| Compound | Space group | Theory | Compression modulus [GPa] |
|---|---|---|---|
| TiSnS4 | C2/m | r2SCAN+rVV10 | 36 |